Computed values

tetragonal (P42/nmc) HfO2 with Ca on 6.25% of the cation sites and Nb on 12.5% of the cation sites, stress-free, one quasi-random Hf26Nb4Ca2O64 cell by r2SCAN+rVV10 (remark: the tetragonal cell is distorted, and is tetragonal only on average; the cell is held, and may deform if free) -> effective polar phonon frequency 201 cm-1